DFT results

the reaction CH2FCH2F(g) → CH2FCHF(g) + H(g) (parent molecule: 1,2-difluoroethane) was studied in r2SCAN-D4//ωB97X-D3(BJ) (remark: not checked against measurements), where its bond strength (BDE, 0 K) equals 3.95 eV. Within r2SCAN-D4//ωB97X-D3(BJ), the gas-phase dissociation SeCl(OiPr) → Se(OiPr) + Cl (remark: not checked against measurements) is found to have a bond strength (BDE, 0 K) of 2.68 eV. the gas-phase dissociation Mg(tBu)Cl → MgCl + tBu was studied in r2SCAN-D4//ωB97X-D3(BJ) (remark: not checked against measurements), where its bond strength (BDE, 0 K) equals 1.68 eV. the gas-phase dissociation tBu-dad → (CH3)3CNCH + (CH3)3CNCH (parent molecule: 1,4-di-tert-butyl-1,4-diazabutadiene) was studied in B2GP-PLYP-D3(BJ)//ωB97X-D3(BJ) (remark: not checked against measurements), where its bond strength (BDE, 0 K) equals 3.72 eV. Within PBE0-D3(BJ)//ωB97X-D3(BJ), the unimolecular gas-phase decomposition of SiF3(OCH2CF3) to SiF3 + OCH2CF3 (remark: not checked against measurements) is found to have a bond strength (BDE, 0 K) of 5.08 eV. the gas-phase dissociation AlMe(SH) → AlMe + SH was studied in CCSD(T)//ωB97X-D3(BJ) (remark: not checked against measurements), where its bond strength (BDE, 0 K) equals 2.51 eV. Within r2SCAN-D4//ωB97X-D3(BJ), the reaction CoOI2(g) → CoOI(g) + I(g) (remark: not checked against measurements; a ground state's spin is unsure; an electronic state is unsure) is found to have a bond strength (BDE, 0 K) of 0.89 eV. Within r2SCAN-D4//ωB97X-D3(BJ), the gas-phase dissociation Zr(SiH3)Cl3 → Zr(SiH3)Cl2 + Cl (remark: not checked against measurements) is found to have a bond strength (BDE, 0 K) of 5.18 eV. Within B2GP-PLYP-D3(BJ)//ωB97X-D3(BJ), the reaction GeCl2(g) → GeCl(g) + Cl(g) (remark: not checked against measurements) is found to have a bond strength (BDE, 0 K) of 4.04 eV. the gas-phase dissociation SiEt(NMe2)2 → SiEt(NMe2) + NMe2 was studied in r2SCAN-D4//ωB97X-D3(BJ) (remark: not checked against measurements), where its bond strength (BDE, 0 K) equals 2.28 eV. Within ωB97M-V//ωB97X-D3(BJ), the reaction SiCl(NH2)(g) → Si(NH2)(g) + Cl(g) (remark: not checked against measurements) is found to have a bond strength (BDE, 0 K) of 4.61 eV. Within ωB97M-V//ωB97X-D3(BJ), the gas-phase dissociation GeMe4 → GeMe3 + CH3 (remark: not checked against measurements) is found to have a bond strength (BDE, 0 K) of 3.44 eV. Within ωB97M-V//ωB97X-D3(BJ), the reaction TaCl2Br2(g) → TaCl2Br(g) + Br(g) (remark: not checked against measurements; a ground state's spin is unsure) is found to have a bond strength (BDE, 0 K) of 3.70 eV. Within ωB97M-V//ωB97X-D3(BJ), the gas-phase dissociation NbBr → Nb + Br (remark: not checked against measurements; includes a large, rough spin-orbit shift) is found to have a bond strength (BDE, 0 K) of 3.83 eV. Within ωB97M-V//ωB97X-D3(BJ), the gas-phase dissociation ReO2Cl → ReO2 + Cl (remark: not checked against measurements) is found to have a bond strength (BDE, 0 K) of 4.78 eV. Within r2SCAN-D4//ωB97X-D3(BJ), the reaction Ti(SiCl3)Cl3(g) → Ti(SiCl3)Cl2(g) + Cl(g) (remark: not checked against measurements) is found to have a bond strength (BDE, 0 K) of 3.98 eV. Within r2SCAN-D4//ωB97X-D3(BJ), the reaction C2H5Br(g) → CH3CHBr(g) + H(g) (parent molecule: bromoethane) (remark: not checked against measurements) is found to have a bond strength (BDE, 0 K) of 3.92 eV. Within r2SCAN-D4//ωB97X-D3(BJ), the gas-phase dissociation HfCp(NMe2) → HfCp + NMe2 (remark: not checked against measurements) is found to have a bond strength (BDE, 0 K) of 3.76 eV. Within PBE0-D3(BJ)//ωB97X-D3(BJ), the reaction Sr(OH)(g) → Sr(g) + OH(g) (remark: not checked against measurements) is found to have a bond strength (BDE, 0 K) of 4.07 eV. Within B2GP-PLYP-D3(BJ)//ωB97X-D3(BJ), the gas-phase dissociation TaCl4(NHMe) → TaCl4 + NHMe (remark: not checked against measurements) is found to have a bond strength (BDE, 0 K) of 3.60 eV. Within PBE0-D3(BJ)//ωB97X-D3(BJ), the gas-phase dissociation TaCl4(NEt2) → TaCl4 + NEt2 (remark: not checked against measurements) is found to have a bond strength (BDE, 0 K) of 3.22 eV. Within B2GP-PLYP-D3(BJ)//ωB97X-D3(BJ), the reaction AsFCl(g) → AsCl(g) + F(g) (remark: not checked against measurements) is found to have a bond strength (BDE, 0 K) of 4.33 eV. Within PBE0-D3(BJ)//ωB97X-D3(BJ), the gas-phase dissociation AlMe2Et → AlMeEt + CH3 (remark: not checked against measurements) is found to have a bond strength (BDE, 0 K) of 3.36 eV. Within ωB97M-V//ωB97X-D3(BJ), the reaction BHI(g) → BI(g) + H(g) (remark: not checked against measurements) is found to have a bond strength (BDE, 0 K) of 2.85 eV. the gas-phase dissociation CH3CHF2 → CHF2CH2 + H (parent molecule: 1,1-difluoroethane) was studied in B2GP-PLYP-D3(BJ)//ωB97X-D3(BJ) (remark: not checked against measurements), where its bond strength (BDE, 0 K) equals 4.36 eV. Within PBE0-D3(BJ)//ωB97X-D3(BJ), the unimolecular gas-phase decomposition of Ir(PF3)3 to Ir(PF3)2 + PF3 (remark: not checked against measurements) is found to have a bond strength (BDE, 0 K) of 2.00 eV. the gas-phase dissociation AlMeEt → AlEt + CH3 was studied in ωB97M-V//ωB97X-D3(BJ) (remark: not checked against measurements), where its bond strength (BDE, 0 K) equals 1.82 eV. the gas-phase dissociation WSF2 → WSF + F was studied in CCSD(T)//ωB97X-D3(BJ) (remark: not checked against measurements), where its bond strength (BDE, 0 K) equals 6.06 eV. the gas-phase dissociation WCl5(SMe) → WCl5 + SMe was studied in PBE0-D3(BJ)//ωB97X-D3(BJ) (remark: not checked against measurements), where its bond strength (BDE, 0 K) equals 1.45 eV. the gas-phase dissociation SnMe2(NH2) → SnMe(NH2) + CH3 was studied in B2GP-PLYP-D3(BJ)//ωB97X-D3(BJ) (remark: not checked against measurements), where its bond strength (BDE, 0 K) equals 1.13 eV. the gas-phase dissociation InMe(OMe) → InMe + OCH3 was studied in CCSD(T)//ωB97X-D3(BJ) (remark: not checked against measurements), where its bond strength (BDE, 0 K) equals 1.86 eV. the gas-phase dissociation RuMeF2 → RuMeF + F was studied in PBE0-D3(BJ)//ωB97X-D3(BJ) (remark: not checked against measurements), where its bond strength (BDE, 0 K) equals 4.64 eV.